DFT results

Nb5Mo4 (P-3m1)
functional: DFT (PBEsol)
near-Fermi-level density of states (DOS, window half-width ≈ 0.2 eV): 0.602 states/eV per atom
Hill shear modulus: 83.08 GPa
Young's modulus (Voigt–Reuss–Hill average): 222.0 GPa
isotropic Poisson ratio (VRH): 0.336
polycrystalline P-wave velocity: 5.936 km/s
vt (polycrystal): 2.951 km/s

RhNi3Cu3Al (R3m)
functional: DFT (PBEsol)
theoretical electronic band gap: 0.0 eV